Computed values

Compound, Symmetry, Case, Theory, Remark, Result
Pb3ZnSe4, "R-3m, no. 166", -, PET-OMAD-S (machine-learned potential), -, lowest ω_opt(Γ) (< 0 if imaginary) 33.02 cm⁻¹
Ga3AlBP5, "R3m, no. 160", -, r²SCAN+SOC, -, mean atomic volume 18.6 Å³/atom
CaZn2O3, "Immm, no. 71", pressurized to 20 GPa, HSE06, -, calculated Eg 3.29 eV
FeGeAl, I4mm, -, PET-OMat-S (machine-learned potential), without LO-TO splitting, highest Γ-point phonon frequency 384 cm⁻¹
RbCo3O6, "C2/m, no. 12", -2% (010) biaxial strain, HSE06, "doubtful: the run may have ended in a false, metastable or unconverged electronic or spin state", largest atomic spin magnetic moment 1.014 μB
SrCa3Cu4, "P3m1, no. 156", uniaxial strain ε = -1% along [1-100], PET-OMAD-S (machine-learned potential), -, mean atomic volume 26.7 Å³/atom
TiNiCl6, "P-31m, no. 162", -, rev-vdW-DF2, doubtful, directional harmonic mean hole mass ⟨1/mh*⟩⁻¹ 1.393 m₀
Zr2WTi2C5, "R3m, no. 160", uniaxial strain ε = +1% along [0001], r2SCAN, -, mean transverse strain ε_trans -0.223 %
Cu3SbTe4, I-42m, -, PBEsol, -, mean atomic volume 27.1 Å³/atom
Li3NbS3Se, "R3m, no. 160", -, mTASK, -, electron effective mass 2.24 m₀
BiTeS, "C2/m, no. 12", -1% (001) biaxial strain, PBEsol, -, longest S–neighbour distance in the first coordination sphere 2.938 Å; εzz (z normal to the (001) plane) 0.043 %
HfFe4Zr, "F-43m, no. 216", lattice parameters set to HfFe4Pd values, PET-OMat-S (machine-learned potential), -, "longitudinal sound speed in the polycrystalline material 4.426 km s⁻¹; speed of sound (shear waves, polycrystal) 2.622 km s⁻¹; Debye temperature (elastic) 363.2 K"
Ta2NbWSe8, "Pmm2, no. 25", +1.5% (010) biaxial strain, r²SCAN+rVV10, -, mean atomic volume 22.6 Å³/atom
Rb3IrH6, "Fm-3m, no. 225", pressurized to 3 GPa, HSE06+BSE, -, median energy of optical transitions 7.326 eV
Zn4NiMnGa2, "P4/mmm, no. 123", -, r2SCAN, not the ground state, magnetic moment 0.51 μB/atom
LaCoGe, P4/nmm, -2.25% biaxial strain in the (001) plane, PBEsol, doubtful, E(ε) − E(0) 8.827 meV atom⁻¹